Formula	Space group	System	Theory	Remark	Result	experiment
trigonal Hf₄SSe₇	P3m1	neutral Se vacancy defect (Vac_Se) (site 2 of 7), 36 atoms/cell	vdW-DF2	-	theoretical widest gap near the Fermi level 0.641 eV; theoretical gap between filled and empty levels 0.000 eV	-
Pd2AuZn	P4/mmm	-	r2SCAN meta-GGA	-	lattice constant a 4.106 Å; lattice constant c 3.615 Å; density 12.94 g/cm³; mean distance to the nearest neighbour 2.735 Å; mean distance from Pd to its 12 nearest neighbours 2.792 Å	-
trigonal Sr₃NbFe₂O₉	P3̄m1	neutral Sr vacancy defect (Vac_Sr) (site 1 of 2), 45 atoms/cell	GGA-PBEsol	-	density of states within about 0.4 eV of the Fermi level 0.252 states/eV per atom; spin polarisation near the Fermi level -20.91 %; net spin moment of the cell 20.39 μB; largest spin moment on one atom 2.708 μB	-
rhombohedral Cs₃RbGd₄Se₈	R3̄m	-	GGA-PBEsol	-	density 5.742 g/cm³; mean distance to the nearest neighbour 3.044 Å; lattice constant a 8.460 Å; lattice constant c 24.43 Å; mean distance from Rb to its 6 nearest neighbours 3.502 Å; mean distance from Cs to its 6 nearest neighbours 3.514 Å	-
tetragonal Hf₂Ta₂NbC₅	I4/mmm	neutral Nb vacancy defect (Vac_Nb), 50-site supercell, all Δμ = 0 relative to the elemental phases	MS-PBEl	doubtful: it includes the strain energy of another functional's geometry	defect formation energy 5.48 eV	-
Mo2AlC	R3m	-	GGA-PBEsol	-	lowest optical phonon at the zone centre (negative if imaginary) 175.6 cm⁻¹	-
(001)-oriented monoclinic Sr₂CuP₂O₈ surface	C2/m	18.8-Å-thick slab	HSE06 hybrid DFT	not the ground state	theoretical band gap 3.62 eV	-
cubic ZnSn₂	Fm3̄m	neutral H interstitial (Hᵢ), tin-rich, 24 atoms/cell	vdW-DF3-opt1	doubtful: it includes the strain energy of another functional's geometry	defect formation energy 0.96 eV	-
tetragonal Mo₄GaSe₈	I4̄m2	S-on-Se substitution (S_Se) (3-fold site), site fraction 1/16	r2SCAN+D3(BJ)-ATM	doubtful: the cells may differ in a second way, such as a distortion that only some of them made, so their differences needn't come from the stated change	density of states within about 0.4 eV of the Fermi level 0.281 states/eV per atom; spin polarisation near the Fermi level -15.80 %; net spin moment of the cell 1.993 μB; largest spin moment on one atom 0.218 μB	-
(001)-oriented orthorhombic Nb₁₁W surface	Immm	14.7-Å-thick slab	r2SCAN meta-GGA	-	surface energy 2.43 J/m²	-
trigonal NiAg₃In₆	P3m1	-	r2SCAN meta-GGA	-	lattice constant a 4.692 Å; lattice constant c 11.20 Å	-
monoclinic K₂CdPbO₄	P2/m	-	DD-RSH-CAM	-	theoretical gap between filled and empty levels 3.497 eV	-
(001)-oriented tetragonal Pd₃Cu₂ surface	P4/mmm	9.0-Å-thick slab	r2SCAN meta-GGA	-	surface energy 1.67 J/m²	-
InGa3PAs3	R3m	(11-20) surface, 10.1 Å film	GGA-PBEsol	-	surface energy 0.62 J/m²	-
rhombohedral perovskite lanthanum gallate	-	Nd-on-La substitution (Nd_La), site fraction 1/6	TASK	doubtful	theoretical widest gap near the Fermi level 1.399 eV	undoped LaGaO3 (orthorhombic perovskite, Pnma): band gap 4.4 eV
trigonal Ti₂TaRu₆Al₃	P3̄m1	neutral Al vacancy defect (Vac_Al) (site 2 of 2), 36-site supercell, all Δμ = 0 relative to the elemental phases	r2SCAN-L	doubtful: it includes the strain energy of another functional's geometry	defect formation energy 4.73 eV	-